Calculated properties

formula	space group	experimental value	theory	remark	result
Ca4Mg intermetallic	I4/m	-	r²SCAN	doubtful: the k-mesh, or the interpolation on it, may be too coarse	length of lattice vector a 9.757 Å; unit cell dimension c 4.062 Å
B1 BaO	-	a = 5.54 Å (NaCl type), density 6.02 g/cm³ (halite type)	r²SCAN	-	length of lattice vector a 5.542 Å; ρ 5.981 g cm⁻³; average nearest-neighbor distance ⟨dNN⟩ 2.771 Å; average distance between Ba and its 6 nearest neighbours 2.771 Å